Simulation summary

[HSE] tetragonal ScCo2NiC (space group P4/mmm), neutral Ni vacancy (V_Ni), 30-atom cell: electronic density of states near the Fermi level (within about 0.4 eV) = 0.327 states/eV per atom
[GGA-PBEsol] rhombohedral PdAuBi6(11-20) (space group R-3), 10.5 Å film: electronic density of states near the Fermi level (within about 0.2 eV) = 0.480 states/eV per atom
[GGA-PBEsol] rhombohedral Pb2CGe (space group R3m): volume = 24.7 A^3/atom
[r2SCAN+D3(BJ)] orthorhombic Ba2Lu2O5 (space group Ima2), neutral Ba vacancy (V_Ba), 36-atom cell (remark: doubtful): net magnetic moment of the simulation cell (spin only) = 0.318 μB, largest local magnetic moment (spin contribution) = 0.146 μB
[GGA-PBEsol] rhombohedral Ir2CoGa4 (space group R-3m), neutral Ir on the Ga site (Ir_Ga) (11-fold site), 28-atom cell, from the pure elements: E_f = 1.58 eV
[GGA-PBEsol] cubic Fr2NaAsBr6(110) (space group Fm-3m), 15.6 Å film: specific surface energy = 0.14 J m-2
[GGA-PBEsol] orthorhombic MgTiN2 (space group Pnma): theoretical band-gap energy = 0.60 eV
[LDA] Te2O3F2 (space group P-1): theoretical band-gap energy = 3.46 eV
[optB88-vdW] monoclinic Sn4S7Te (space group Pm): formation enthalpy = -0.41 eV atom⁻¹
[HSE] tetragonal In9SnBi2 (space group P4/mmm), neutral Sn on the In site (Sn_In) (site 3 of 4), 24-atom cell, from the pure elements (remark: doubtful: it includes the strain energy of another functional's geometry): E_f = 0.19 eV
[r2SCAN+D3(BJ)] monoclinic Mg2Cd2Se3Te (space group Cm), Tl substitutional on Cd (Tl_Cd) (next to 4 Se), 1 in 8: net magnetic moment of the simulation cell (spin only) = 1 μB, largest local magnetic moment (spin contribution) = 0.191 μB
[GGA-PBEsol] Ta4Al2CN (space group P-3m1), (11-20) surface, 6.0 Å film: specific surface energy = 2.78 J m-2
[HSE] Sr2CaMg3 (space group P4/mmm): electronic density of states near the Fermi level (within about 0.2 eV) = 0.754 states/eV per atom
[MACE-MPA-0 (machine-learned potential)] orthorhombic Ta4ReWMn2 (space group Pmm2): aggregate shear-wave velocity VS = 2.823 km s⁻¹, Debye temperature from elastic constants = 375.6 K
[rVV10] trigonal Hf3S5Te (space group P31m), nanosheet, 1 layer: cleavage energy Ecl = 0.33 J m-2
[PET-OMAD-S (machine-learned potential)] monoclinic Au7Ag5 (space group C2/m): G_VRH = 32.25 GPa, E_Hill = 89.64 GPa, Voigt-Reuss-Hill Poisson ratio ν_VRH = 0.390, longitudinal sound speed in the polycrystalline material = 3.365 km s⁻¹, aggregate shear-wave velocity VS = 1.429 km s⁻¹, Debye temperature from elastic constants = 187.8 K
[SevenNet-0 (machine-learned potential)] hexagonal Fe3Pt(0001) (space group P63/mmc), 19.2 Å film: specific surface energy = 1.37 J m-2
[rev-vdW-DF2] rhombohedral K3LaBr6(11-20) (space group R-3), 4.1 Å film: EA = 3.84 eV
[GGA-PBEsol] CaNiSnGe2 (space group Fmm2): theoretical band-gap energy = 0.00 eV
[N12] trigonal ZrNiAuAl(10-10) (space group P-3m1), 3.7 Å film: electronic density of states near the Fermi level (within about 0.2 eV) = 0.852 states/eV per atom
[HSE] LaPdGe2, (001) surface slab, about 9 Å thick, with Lu for the outermost La: electronic density of states near the Fermi level (within about 0.2 eV) = 0.375 states/eV per atom
[r²SCAN] monoclinic Ti2Nb2Ge7Si (space group C2), neutral Ge on the Nb site (Ge_Nb) (next to 9 Ge and 1 Si), 24-atom cell: mean radial shift ⟨Δr⟩ of the defect's first neighbours (negative if inward) = 0.057 Å, maximum change in position of a host atom = 0.210 Å
[r²SCAN] NbPd6Zn (space group P4/mmm), neutral Nb-on-Zn antisite, 32-atom cell, from the pure elements: E_f = 0.07 eV
[r²SCAN] rhombohedral Na2LiScCl6 (space group R3): lattice parameter a = 6.717 Å, c-axis lattice parameter = 17.68 Å
[PET-OMat-S (machine-learned potential)] orthorhombic HfZr2Ni3Ga3 (space group Amm2): incompressibility = 138 GPa
[HSE] monoclinic Sc2Ge2Te5(010) (space group Cm), 8.8 Å film: EA = 3.67 eV
[r²SCAN] Ba2In2O5 (space group Pmm2), neutral O vacancy (site 2 of 4), 36-atom cell: maximum change in position of a host atom = 0.201 Å
[GGA-PBEsol] orthorhombic TaAsTe (space group Immm): formation enthalpy = -0.38 eV atom⁻¹
[GGA-PBEsol] Nb4InB2P (space group P-6m2), (11-20) surface, 6.5 Å film: specific surface energy = 2.90 J m-2
[r²SCAN] tetragonal SrMgPt2Sn (space group I-4m2): lattice parameter a = 4.361 Å, c-axis lattice parameter = 11.68 Å
[HSE] ZrTiN (space group Pmmn) (remark: doubtful: it includes the strain energy of another functional's geometry): formation enthalpy = -1.30 eV atom⁻¹
[r2SCAN+SOC] tetragonal Rb4KI5 (space group I4/mmm): effective mass of electrons = 0.35 m0